{"compound": "Zn₇Ca₂", "space_group": "#166", "method": "DFT (r2SCAN)", "Zn 3d electron count per atom (filled states)": 10, "centre of gravity of the occupied Zn 3d states with respect to the Fermi energy [eV]": -7.52}
{"compound": "CoGeTe₃", "space_group": "#148", "method": "r²SCAN+rVV10", "Pugh's ratio B/G": 1.82, "v_l [km/s]": 3.12, "S-wave velocity V_S [km/s]": 1.76, "average sound velocity [km/s]": 1.95, "T_Debye [K]": 197, "κ_min [W/m·K]": 0.42}
{"compound": "phenacite-type lithium tungstate", "method": "r²SCAN+SOC", "valence-band spin-splitting energy [meV]": 0.00, "VB spin-splitting coefficient α [eV Å]": 0.00, "spin-orbit-induced spin splitting in the conduction band [meV]": 0.00, "k-linear conduction-band spin-splitting coefficient [eV Å]": 0.00}
{"compound": "Na₂CaMnAl₂P₂O₁₀H₂F₄", "space_group": "#2", "method": "r²SCAN+U", "theoretical direct band gap [eV]": 5.06}